First-principles data

Within the RPA on the rivals' mixture (on r²SCAN's orbitals), SrBeGe in P63/mmc, #194 is found to have an energy above the rivals' mixture by the RPA of -15 meV per atom.
Within r2SCAN, Fe5Co2Al7 in P2/m is found to have a shear modulus of 98 GPa and a Young's modulus of 241 GPa.
Within r2SCAN, TiMoPt2 in Cmcm is found to have a density of 14.57 g/cm³, an energy above competing phases of 37 meV/atom, a cohesive energy of 6.12 eV/atom and a states at Fermi level of 0.44 per eV per atom.
Within HSE06, MgOs2O6 in Pnn2, #34 is found to have a volume of 11.5 Å³ per atom.
BaLaMnF7 in Pna21, #33 was studied in r²SCAN+U, where its formation energy equals -3.94 eV per atom.
Within r2SCAN, the (311) surface plane of NbFeBe4 in F-43m, #216 is found to have a surface energy of 2.59 J/m².
Within r2SCAN, BaZrNbSe5 in P1, #1 is found to have a density of 5.13 g/cm³, an energy above competing phases of 50 meV/atom, a cohesive energy of 4.90 eV/atom and a states at Fermi level of 0.15 per eV per atom.
tetragonal NaTaO3 was studied in HSE06, where its computed least direct gap equals 4.21 eV and its computed band gap with spin-orbit coupling equals 3.66 eV. In the lab, NaTaO3 (orthorhombic, Pnma) shows a band gap of 4.1 eV (direct). In the lab, NaTaO3 (perovskite, Pnma) shows a band gap of 4.0 eV (powder, solid-state synthesis at 850 °C).
Y2ZnGeO6 in Pca21, #29 was studied in r2SCAN, where its volume equals 12.6 Å³ per atom.
Within r²SCAN+DMFT at 600 K with a fixed double counting, paramagnetic, ZrTiZn4 in F-43m, #216 (double counting: fixed, bands: r2scan, kelvin: 600) is found to have a paramagnet's gap by DMFT of 0.0 eV, a paramagnet's largest lasting local moment along one axis by DMFT of 0.92 μB and a largest instantaneous local moment along one axis by DMFT of 1.87 μB.
Within HSE06, B2S3 in I213 is found to have a computed band gap of 3.61 eV. As measured, B2S3 (phase not stated) has a band gap of 3.7 eV.
Within r²SCAN+rVV10, SbAsSe4 in Cm is found to have a density of 5.58 g/cm³, an energy above competing phases of 43 meV/atom and a cohesive energy of 2.91 eV/atom.
Cs3SI in P4/nmm, #129 was studied in HSE06, where its computed least direct gap equals 2.80 eV.
The (100) surface of Be4Ga2Ge3SiN10 in P21 was studied in r2SCAN, where its surface energy equals 1.97 J/m².
Fe2Al2Si3 in P1, #1 was studied in r2SCAN, where its density equals 4.12 g/cm³, its energy above competing phases equals 60 meV/atom and its cohesive energy equals 4.56 eV/atom.
Mn3Se2S in Cmcm was studied in r²SCAN+rVV10, where its computed least direct gap equals 1.16 eV.
Ti3VCrMnC in F-43m, #216 was studied in r2SCAN, where its magnetic moment equals 0.36 μB per atom.
Within r2SCAN, ZrNbO4 in C2/m, #12 is found to have a formation energy of -3.20 eV per atom.
LiAgAl2S4 in I-4 was studied in r²SCANh, where its computed band gap equals 3.97 eV.
The (20-21) surface plane of TiCrGe in P-62m, #189 was studied in PBEsol, where its work function equals 4.34 eV.
In2CrTe6 in P1, #1 was studied in r²SCAN+rVV10, where its formation energy equals -0.30 eV per atom.
Within r²SCAN+rVV10, the (33-1) surface plane of Cd3SeS2 in Cc, #9 is found to have a surface energy of 0.54 J/m².
Within r2SCAN, TaNb2C2 in P-3m1, #164 (spin-paired calculation) is found to have a volume of 13.0 Å³ per atom.
CsTi2BiTe in I4mm (double counting: fixed, bands: r2scan, kelvin: 600) was studied in r²SCAN+DMFT at 600 K with no U on the anions and a fixed double counting, paramagnetic, where its paramagnet's gap by DMFT equals 0.0 eV, its paramagnet's largest lasting local moment along one axis by DMFT equals 0.74 μB and its largest instantaneous local moment along one axis by DMFT equals 1.73 μB.